DFT results

CdSb₂ (space group I4₁22), biaxial ε∥ = -1.5%, (110) plane; SG4; DOS within ~0.2 eV of EF: 0.101 states/eV per atom; elastic strain energy: 3.876 meV atom⁻¹; average of the two in-plane principal stresses (tension taken as positive): -1.323 GPa
B2 NiAl (space group Pm-3m), -1% uniaxial strain along [110]; r2SCAN meta-GGA; DOS within ~0.2 eV of EF: 0.405 states/eV per atom; average band velocity magnitude at EF: 7.119 10⁵ m/s; elastic strain energy: 0.998 meV atom⁻¹; tension-positive uniaxial stress: -2.716 GPa
Nb₃Co₂In₃ (space group P6̄2m); r2SCAN meta-GGA; DOS within ~0.2 eV of EF: 0.382 states/eV per atom; spin polarization P close to the Fermi level: 2.75 %; largest on-site spin moment: 1.270 Bohr magnetons
TaBTe (space group R3̄m); DFT-LDA; DOS within ~0.2 eV of EF: 0.149 states/eV per atom
Nb₃In (space group Pm3̄n), at 3 GPa; optB88-vdW; DOS within ~0.2 eV of EF: 1.555 states/eV per atom
YNi₂Si₂ (space group I4/mmm), (110) biaxial strain, ε∥ = +2%, ε⊥ = 0; DFT-LDA; DOS within ~0.2 eV of EF: 0.652 states/eV per atom; elastic strain energy: 12.49 meV atom⁻¹; average of the two in-plane principal stresses (tension taken as positive): 6.686 GPa
GeSi2C2Sn (space group P3m1), +5.4% shear strain between [1-100] and [11-20]; HSE06 hybrid DFT; DOS within ~0.2 eV of EF: 0.095 states/eV per atom
MgTiFe4 (space group F-43m); DFT-LDA (remark: doubtful); DOS within ~0.2 eV of EF: 0.826 states/eV per atom; spin polarization P close to the Fermi level: 21.78 %; largest on-site spin moment: 1.601 Bohr magnetons
LaZrCo₂Ge₂ (space group P3̄m1); DFT (PBEsol); DOS within ~0.2 eV of EF: 0.716 states/eV per atom
La2InCd (space group P4/mmm); HSE06 hybrid DFT; DOS within ~0.2 eV of EF: 0.768 states/eV per atom; average band velocity magnitude at EF: 2.849 10⁵ m/s
Au2In3 (space group P-3m1), on the lattice of Ir2In3; r2SCAN+SOC; DOS within ~0.2 eV of EF: 0.321 states/eV per atom
YAg2Al (space group P63/mmc); WC; DOS within ~0.2 eV of EF: 0.567 states/eV per atom
FeCu₂Ga₄ (space group I4/mmm), biaxial ε∥ = -1%, (100) plane; HSE06 hybrid DFT; DOS within ~0.2 eV of EF: 0.314 states/eV per atom; elastic strain energy: 2.222 meV atom⁻¹; average of the two in-plane principal stresses (tension taken as positive): -2.574 GPa
ZrNbAl₄ (space group F4̄3m), biaxial ε∥ = +0.5%, (001) plane; r2SCAN meta-GGA; DOS within ~0.2 eV of EF: 0.364 states/eV per atom; elastic strain energy: 0.811 meV atom⁻¹; average of the two in-plane principal stresses (tension taken as positive): 1.536 GPa
VClBr₃ (space group Pmn2₁); rVV10; DOS within ~0.2 eV of EF: 0.931 states/eV per atom; spin polarization P close to the Fermi level: 100 %; Hill shear modulus: 5.13 GPa; Hill-averaged Young's modulus: 13.26 GPa; largest on-site spin moment: 0.931 Bohr magnetons; VRH Poisson's ratio: 0.293
SrPdSb (space group P-6m2), +1% uniaxial strain along [1-100]; DFT (PBEsol); DOS within ~0.2 eV of EF: 0.511 states/eV per atom; average band velocity magnitude at EF: 5.836 10⁵ m/s; elastic strain energy: 0.755 meV atom⁻¹; tension-positive uniaxial stress: 0.932 GPa
HfTiSe₂Te₂ (space group P2/m), uniaxial strain ε = -1% along [010]; DFT-LDA; DOS within ~0.2 eV of EF: 0.313 states/eV per atom; elastic strain energy: 0.716 meV atom⁻¹; tension-positive uniaxial stress: -0.718 GPa
Ni₂C (space group I4/mcm); r2SCAN meta-GGA; DOS within ~0.2 eV of EF: 0.356 states/eV per atom
Al₄NP₂Bi (space group P4̄m2); LAK; DOS within ~0.2 eV of EF: 0.077 states/eV per atom
HfNbCSn (space group P6̄m2); r2SCAN meta-GGA; DOS within ~0.2 eV of EF: 0.561 states/eV per atom
Sr₂YS₃ (space group P3̄m1), in the Ca₂YS₃ lattice; r2SCAN meta-GGA; DOS within ~0.2 eV of EF: 0.210 states/eV per atom; unscreened plasma energy averaged over polarisation directions: 3.547 eV; Drude ħω_p (ab-plane component): 4.157 eV; Drude ħω_p (c-axis component): 1.789 eV; direction-averaged ρλ: 28.31 10⁻¹⁶ Ω m²; in-plane ρλ product: 20.71 10⁻¹⁶ Ω m²
ScZnGa5 (space group P4/mmm), on the lattice of YZnGa5; WC; DOS within ~0.2 eV of EF: 0.357 states/eV per atom
Ta2NbMoC3 (space group R3m); DFT (PBEsol); DOS within ~0.2 eV of EF: 0.443 states/eV per atom; Hill shear modulus: 154.9 GPa; Hill-averaged Young's modulus: 395.8 GPa; single-crystal elastic constant C11: 513.1 GPa; single-crystal elastic constant C12: 182.2 GPa; single-crystal elastic constant C13: 189.9 GPa
LaNiN (space group P4₂/mmc); WC; DOS within ~0.2 eV of EF: 0.520 states/eV per atom
MoV₂S₆ (space group R3̄), in the MoSn₂S₆ lattice; r2SCAN+rVV10; DOS within ~0.2 eV of EF: 0.609 states/eV per atom; spin polarization P close to the Fermi level: 98.74 %; largest on-site spin moment: 1.627 Bohr magnetons
ZrHfNiSi₃ (space group Amm2), in the ZrTiNiSi₃ lattice; DFT (PBEsol); DOS within ~0.2 eV of EF: 0.597 states/eV per atom
ScTe (space group P6̄m2); DFT (PBEsol); DOS within ~0.2 eV of EF: 1.312 states/eV per atom; average band velocity magnitude at EF: 2.610 10⁵ m/s; unscreened plasma energy averaged over polarisation directions: 3.612 eV; Drude ħω_p (ab-plane component): 3.723 eV; Drude ħω_p (c-axis component): 3.378 eV; direction-averaged ρλ: 12.00 10⁻¹⁶ Ω m²
ZrSi₂ (space group Cmcm), at 3 GPa; r2SCAN meta-GGA; DOS within ~0.2 eV of EF: 0.217 states/eV per atom
Zr4PtCu (space group I422); r2SCAN meta-GGA; DOS within ~0.2 eV of EF: 0.984 states/eV per atom
Rh₃CuNi₄ (space group P4/mmm); SCAN; DOS within ~0.2 eV of EF: 0.983 states/eV per atom; spin polarization P close to the Fermi level: -50.75 %; largest on-site spin moment: 1.019 Bohr magnetons
PdGe (space group R-3m); AM05; DOS within ~0.2 eV of EF: 0.406 states/eV per atom; average band velocity magnitude at EF: 8.796 10⁵ m/s
MnAl (space group Pm3̄m), biaxial ε∥ = +1.6%, (110) plane; DFT-LDA; DOS within ~0.2 eV of EF: 1.080 states/eV per atom; average band velocity magnitude at EF: 2.634 10⁵ m/s; spin polarization P close to the Fermi level: -82.26 %; largest on-site spin moment: 1.777 Bohr magnetons; elastic strain energy: 5.868 meV atom⁻¹; average of the two in-plane principal stresses (tension taken as positive): 4.696 GPa [observed: unstrained MnAl (τ, P4/mmm): ordered moment = 1.94 μB (for Mn)]